Simulation summary

SiO2/4H-SiC (polar faces), Si vacancy (charge +2; 3.8 Å into the 4H-SiC from the interface at the C face (000-1) of 4H-SiC; nearest its centre are C at 0.5 Å, C at 1.6 Å and C at 1.6 Å) in a stack by PBEsol on HSE06 geometries (remark: atoms' shifts narrowly missed their lab check; one small model of the interface; atoms move off their sites) → defect-induced C 1s core-level binding-energy shift without final-state effects, for an individual atom 0.5 Å from the defect centre 4.32 eV, initial-state C 1s core-level shift (CLS) in binding energy due to the defect for a single atom at 1.6 Å from its centre (lower in value of 2 inequivalent sites there) 1.87 eV, defect-induced initial-state C 1s binding-energy shift for one atom 1.6 Å from the defect center (higher-valued of 2 site types at that distance) 1.93 eV, defect-induced C 1s core-level binding-energy shift without final-state effects, for an individual atom 1.7 Å from the defect centre 1.75 eV, defect-induced Si 2p BE shift without final-state effects (mean of 3 atoms 3.0 Å from the defect center, lower signed value of the 2 site types there) 0.85 eV, mean initial-state Si 2p core-electron binding energy shift (ΔCEBE) induced by the defect on 3 atoms lying 3.0 Å from its centre, the higher in value of 2 classes at that radius 0.90 eV
pristine palladium (111) substrate, C atom (bonded to 3 C and Ru) of intact adsorbed Ru(EtCp)2, coverage 0.95 per nm² by PBEsol ΔSCF on r2SCAN+rVV10 geometries (remark: its lab check passed, but had no case like this; partly dissociated, with a bond stretched by over 18%) → C 1s BE (vs. E_F, one-point calibration to experiment) 284.71 eV
isolated CH4 molecule on free-standing 1L h-BN with an 16-atom pyrene-type pore whose 10 rim atoms are each bonded to one H, the relaxed defect's two sides differ, and one is called the upper, in its physisorption well on the way in from above by r2SCAN+rVV10 → height of its centre of mass above the sheet's mid-plane -0.79 Å, lateral center-of-mass offset from the defect center 0.85 Å, atoms-in-molecules (AIM) net charge of the molecule 0.00 e, d_min(H···H), molecule to sheet 2.42 Å, nearest C–H distance (C in the molecule, H in the sheet) 2.93 Å, l_max of the C-H bonds in the molecule 1.092 Å
HfZrO4 [Pc], C on O's site next to F on O's site, polar orthorhombic phase, Hf and Zr in alternate (001) planes, charge -2, spin 1/2, on the O site with 1 Hf and 2 Zr at a mean 2.11 Å and the O site with 2 Hf and 2 Zr at a mean 2.19 Å, about C1 symmetry, nucleus: O with 2 Hf at 2.13 to 2.18 Å and 2 Zr at 2.14 to 2.18 Å, 2.18 Å from the atom with the most spin by r2SCAN on HSE06 geometries (remark: in a test radical the isotropic part was over 25% off the all-electron value) → ¹⁷O Fermi contact term -7.10 MHz, uniaxial hyperfine constant b of the oxygen-17 nucleus (A∥ = a + 2b) -6.53 MHz
aqueous-phase reaction of H2O2 with the zirconium silicate model cluster Zr(OH)3–OSi(OH)3 that breaks the Zr–O bond but preserves the O–O bond, 3 further explicit waters, etchant at 1 mol/L, a path on which the metal first binds the new group by B3LYP-D4/C-PCM (remark: this method missed its lab check; the metal has fewer neighbors than in many solids, so may react far more easily than its film; the metal may hold too few waters; ωB97M-V's barriers on metals are below measured ones; forms with a further bridge, which can be much lower, were left out) → Gibbs free energy increase at 25 °C between the two points that define the ωB97M-V barrier 40.8 kJ mol⁻¹
MeOH adsorbed on fluorinated wurtzite ZnO(0001), with 5.6 bridging F per nm², coverage 0.92 per nm², intact by r2SCAN+rVV10 (remark: the slab has an unscreened polarization field; a bond of the surface opens) → net charge of the adsorbed species by Bader partitioning 0.05 e, vacuum-level change caused by the adsorbate -0.07 eV
Al3Y [P63/mmc], interstitial C next to a vacancy of Al by GGA-PBEsol (remark: not checked against measurements; probably only metastable against splitting into two defects) → E_f − E_f,min for C sites, Al-rich limit bounded by zero native defect formation energy 2.15 eV, E_f − E_f,min for C sites, Y-rich limit bounded by zero native defect formation energy 1.13 eV, defect formation energy relative to the lowest-energy C site, with chemical potentials halfway between their extremes 1.64 eV
rhombohedral LAO, vacancy–hydrogen defect pair (V_{O}–H_{i}), charge +1, atom: O with 2 Al at 1.88 to 1.93 Å and 4 La at 2.59 to 2.81 Å, 2.6 Å from the defect by HSE06 ΔSCF on r2SCAN geometries (remark: such values missed their lab check; the H fills the vacancy) → O 1s BE shift vs. pristine crystal 0.22 eV
zinc-blende ZnSe, chlorine-on-selenium substitution, in its lowest form at each charge by DD-r2SCAN (remark: not checked against measurements) → elastic dipole P at charge +1, Fermi level at the valence band maximum, with P_ij = P δ_ij (positive for expansion of the host) 2.1 eV
InGaZnO4 in the amorphous state, O atom (bonded to 1 Ga and 3 Zn; to 1 Ga and 2 Zn without the defect; 2.87 Å from the defect) at interstitial H (charge +1; as a hydroxyl; nearest metals In at 2.5 Å, Zn at 2.5 Å, Zn at 2.5 Å, Ga at 2.8 Å and Zn at 3.1 Å) by r²SCAN (remark: such values missed their lab check; a learned potential made the glass) → electric quadrupole coupling constant C_Q of the O-17 nucleus 3.77 MHz, electric field gradient asymmetry parameter 0.34
(101) surface of α-cristobalite SiO2 with a single-silanol density of 4.9 nm⁻², P atom (in a molecule with no bond to the surface; bonded to 3 C) of intact adsorbed PEt3, coverage 0.61 per nm² by HSE06 ΔSCF on r2SCAN+rVV10 geometries (remark: not checked against measurements) → core-level P 2p3/2 binding-energy shift (relative to P bonded to 3 C in gaseous PEt3) 0.25 eV
alpha-Al2O3 [R-3c], Ga on Al's site next to Zr on Al's site, charge -1, atom: Zr with 6 O at 2.05 to 2.18 Å and 1 Ga at 2.52 Å, part of the defect by PBEsol ΔSCF on r2SCAN geometries (remark: such values missed their lab check, which had only other elements) → ΔE_B(Zr 3d) relative to Zr_Al (q = +1) -3.09 eV
TiSi2O6 in the amorphous state, one CH4 molecule, at one cell's bottleneck, in a ring of 1 Ti, 7 Si and 8 O atoms, centred 1.74 Å from the nearest atom of the undisturbed glass, closest contact H to O 2.19 Å by rev-vdW-DF2 on r2SCAN+rVV10 geometries (remark: not checked against measurements; a learned potential made the glass) → overall permeation barrier along the optimal minimum-energy path (MEP) through the glass, referenced to the isolated gas species 1.74 eV, E_a for diffusion (highest transition state on the easiest route through the glass vs. the most stable site) 2.07 eV
Hf-substituted 2H-MoS2 (P63/mmc, 4.17% of Mo replaced, N_Hf = 7.7×10²⁰ cm⁻³), bulk layered crystal, periodic array of neutral dopants, at the undoped r2SCAN+rVV10 lattice, no spin-orbit coupling by HSE06 on r2SCAN+rVV10 geometries (remark: not checked against measurements) → dopant-induced shift of the lowest CBM sublevel -0.032 eV, spectral weight of the lowest level formed by splitting of the conduction band edge E_c 25 %, ΔE of the second-lowest split CBM level (doped minus undoped) 0.067 eV, spectral weight of the second-lowest sublevel of the split CBM 69 %
rutile germania, rhodium-on-germanium substitution, net spin 1 μB at charge 0 and 0 μB at charge -1 by HISS (remark: such values missed their lab check) → vertical optical emission energy, conduction band to defect, charge 0 before capture 1.96 eV, vertical electron photoionization energy of the defect in charge state -1 3.57 eV, vertical optical emission energy, defect to valence band, charge -1 before capture 1.47 eV, vertical optical ionization energy, hole to the valence band, initial charge state 0 3.07 eV
reaction of Si(NHSiH3)(OH)2-NHSiH3 (cluster model of silicon nitride) with HO2⁻ in water that cleaves the Si-N bond of the cluster while leaving the O-O bond of HO2⁻ intact, 3 further explicit waters, etchant at 1 mol/L, associative path by r2SCAN-D4/SMD//B3LYP-D4 (remark: this method missed its lab check) → free energy of the pre-reaction complex with respect to the isolated reactants at 25 °C -14.4 kJ mol⁻¹, first transition-state free energy referenced to the reactants at infinite separation (silicon–oxygen bond formation, 25 °C) 26.0 kJ mol⁻¹, free-energy difference at 25 °C (first intermediate, an adduct, minus separated reactants) 11.2 kJ mol⁻¹, ΔG of TS2 vs. separated reactants (H transfer, 25 °C) 39.5 kJ mol⁻¹, ΔG of the second intermediate vs. separated reactants (adduct, 25 °C) 16.9 kJ mol⁻¹, Gibbs free energy change from the isolated reactants to transition state 3 (silicon–nitrogen bond scission) at 25 °C 20.0 kJ mol⁻¹
AlCl3/I-covered γ-TiAl(110) (Al-terminated, 6.6 I/nm²), 1.37 nm² cell by rev-vdW-DF2 (remark: the surface itself rearranges; may include a further rebuilding of the surface) → maximum Al-Cl bond length within the adsorbate 2.13 Å
cubic BAs (boron arsenide) [F-43m], (111) surface plane, 19.3 Å slab, cut between atomic planes 2.07 Å apart, with B outermost on one side and As on the other, reconstructed in a cell of 3.38 × 5.86 Å by r²SCAN (remark: may depend on the slab's thickness) → work function φ (on the side cut with B outermost) 5.9 eV, work function φ (on the side cut with As outermost) 5.4 eV
a shorted capacitor of polar (Pca21) Hf0.5Zr0.5O2 (001) between Ti-ended TiN(111) electrodes, 10 cation planes thick, ordered alloy, rock-salt TiN strained to fit the film, abrupt single-domain model, polarization counted from cubic fluorite by r2SCAN+rVV10 (remark: this method missed its lab check; includes any change in the interface's bonding) → ferroelectric modulation of the electron barrier height (polarisation away from minus towards the electrode) 0.48 eV, effective electrode screening length (λ_eff) 0.042 Å
wurtzite-type Al0.75Y0.25N(0001) capacitor with Hf-terminated HfN(111) electrodes at zero bias, 8 cation planes thick, ordered alloy with zigzag chains of the rarer cation, rock-salt HfN strained to fit the film, abrupt single-domain model by TASK on r2SCAN+rVV10 geometries (remark: the same calculation in HSE06 missed its lab check) → electron Schottky barrier height with polarization pointing away from the interface 1.24 eV, electron barrier height for polarization directed toward the interface 1.76 eV, depth of the valence-band maximum below the electrode Fermi level (P away from the interface) 3.07 eV, hole Schottky barrier height with polarization pointing toward the interface 2.55 eV
a-Si3N4 with coverages of 4.3 nm⁻² for F and 4.3 nm⁻² for NH, etch step (*N)2(*NH)SiF + HF(g) + HF(g) → (*N)(*NH)SiF2 + *NH + HF(g) (HF breaking the Si-N back bond (to *N), with a second HF as the proton's relay), at the Si that starts bonded to F at 1.59, N at 1.69, N at 1.80 and N at 1.84 Å, whose 1.80 Å bond breaks, 1.16 nm² cell by r2SCAN+rVV10 (remark: one patch of a glass that a learned potential made; one site of one small amorphous model; the surface is metastable, as it has a lower form) → slab valence band maximum (VBM) including surface states, relative to vacuum, before reaction -6.24 eV, slab conduction band minimum (CBM) including surface states, relative to vacuum, before reaction -2.20 eV, Δμ_⊥ per cell (initial surface → TS, outward positive) -0.38 e Å, TS Hirshfeld charge (reacting N atom) -0.25 e
ferroelectric lithium tantalate [R3c], platinum-on-tantalum substitution by DD-RSH-CAM → r_min(Pt–O), charge state q = +3 1.93 Å, Pt displacement from the ideal lattice site, charge state +3 0.15 Å, r_min(Pt–O), charge state q = +2 1.95 Å, Pt displacement from the ideal lattice site, charge state +2 0.19 Å, r_min(Pt–O), charge state q = +1 1.93 Å, Pt displacement from the ideal lattice site, charge state +1 0.15 Å
zinc-blende BP [F-43m], Re on B's site by r²SCAN → Q_Bader(Re), q = +1 0.40 e, Q_Bader(Re), q = 0 0.26 e
Y3Al5O12 garnet, bromine-on-oxygen substitution by DD-RSH-CAM (remark: a lower state may be missing; a charge may not be stable; the carriers may be the host's own; the host's gap may be too wide; this method missed its lab check) → (0/-) charge transition level above the VBM 7.32 eV, (0/-) charge transition level below the CBM 0.76 eV
zinc-blende aluminum arsenide [F-43m], silicon–silicon defect pair (Si_{Al}–Si_{Al}), charge 0, Cs symmetry, local vibrational mode: the 4th highest of 6 found about its light atoms, mostly of atoms other than the defect's Si and Si, in a phonon gap by r²SCAN (remark: its lab check passed, but had no case like this; the defect has a further local mode, which wasn't calculated) → vibrational isotope shift Δν in the harmonic approximation with both Si atoms of the complex changed from ²⁸Si to ³⁰Si -0.3 1/cm
Al2SiO5 in the amorphous state, reaction Al-O + NH3 → Al-NH2 + H-O of one molecule with one Al-O bond, at one 1.8 Å bond picked as typical, with the attacked Al bonded to 4 O, and the leaving O to 1 Si and 2 Al at angles of 92° and 138° to the bond by transition-state theory on r2SCAN+rVV10 (remark: not checked against measurements; a learned potential made the glass; other bonds change too; the search is unsure in glasses with a metal; rough, as the saddle's unstable mode wasn't resolved; no tunnelling or back reaction) → log10 of the rate constant in s⁻¹ from the pre-reaction complex at 400 °C -7.9, log10 of the rate in s⁻¹, normalized per bond, at the equilibrium gas loading for 1 bar and 400 °C -16.1, log10 of the rate constant in s⁻¹ from the pre-reaction complex at 900 °C 0.9, log10 of the rate in s⁻¹, normalized per bond, at the equilibrium gas loading for 1 bar and 900 °C -7.3
defect complex of an indium vacancy and an added hydrogen atom near the a-HfO2/a-In2O3 heterointerface, 0.8 Å into the amorphous In2O3 from interface 1 by HSE (remark: one site in one model) → spin-only total magnetic moment of the supercell, charge state +1 1 μB, H–O bond length, the shortest bond of the H atom, in charge state +1 0.990 Å, atomic charge of H in the intrinsic atomic orbital basis, charge state +1 0.39 e, maximum Hirshfeld spin moment on a single atom (O), charge state +1 0.49 μB
bare anatase TiO2(101), C atom (bonded to H, O and 2 C) of intact adsorbed iPrOH, coverage 0.86 per nm² by r2SCAN ΔSCF on r2SCAN+rVV10 geometries → binding energy E_b of the carbon 1s level with respect to the vacuum level of the surface without adsorbates (calibrated to one measured line) 292.10 eV
amorphous multicomponent oxide with In, Ga and Zn cations in a mole ratio of 2:1:2, O atom (bonded to 1 Ga and 2 Zn; to 2 Ga and 2 Zn without the defect; 3.56 Å from the defect) at an O vacancy (charge +2; the missing O was bonded to 1 In, 1 Ga and 1 Zn; nearest metals Zn at 2.7 Å, Zn at 2.7 Å, Ga at 2.8 Å, In at 3.1 Å and Ga at 3.6 Å) by r²SCAN (remark: not checked against measurements; a learned potential made the glass; includes a lasting rearrangement of the glass; without the cell's charged background, about 0.2 eV higher per unit of positive charge; with the core hole its sign may differ) → O 1s binding energy shift without final-state effects, relative to the O average in the defect-free film -0.77 eV, initial-state O 1s core-level shift (CLS) from the same atom's binding energy in the pristine structure -0.92 eV
monoclinic hafnia [P21/c], tungsten–vacancy defect pair (W_{Hf}–V_{O}), charge -1, spin 3/2, on the O site with 3 Hf at a mean 2.08 Å, about C1 symmetry, nucleus: Hf with 6 O at 2.04 to 2.25 Å, 2.95 Å from the atom with the most spin by DD-PBE0 on HSE06 geometries (remark: hardly checked against measurements for such a metal; the isotropic part lacks core polarization) → isotropic hyperfine coupling constant of ¹⁷⁷Hf -15.1 MHz, axial part (A∥ − A_iso)/2 of the ¹⁷⁷Hf hyperfine tensor 0.55 MHz
hexagonal AlN (aluminum nitride) [P63mc], (10-10) cleavage with C replacing Al atoms at the fracture plane, wurtzite structure, 1.62 C per nm² or 1 per 4 primitive cells of the plane, neutral cell, cut between atomic planes 1.79 Å apart, with Al and N outermost on both sides by r2SCAN+rVV10 on r2SCAN geometries (remark: not checked against measurements) → change in work of separation per C solute atom vs. the undoped crystal, without surface relaxation -1.54 eV, critical stress σ_c for rigid cleavage, estimated at the r²SCAN peak-stress opening 47.3 GPa, relative shift of the maximum traction from the pure-crystal value, estimated at the opening of maximum traction in r2SCAN 4.3 %
WO3 in the amorphous state, reaction W-O + H2 → W-H + H-O of one molecule with one W-O bond, at one 2.02 Å bond picked as typical, with the attacked W bonded to 5 O, and the leaving O to 2 W at an angle of 170° to the bond, with the molecule beside it, before it reacts by r2SCAN+rVV10 (remark: a learned potential made the glass; its cells are open ones, with large voids) → Bader charge on the attacked W atom 2.90 e, AIM charge on the departing oxygen atom -1.07 e, QTAIM charge of the molecule's attacking H atom 0.01 e, Bader charge on the transferred H atom 0.00 e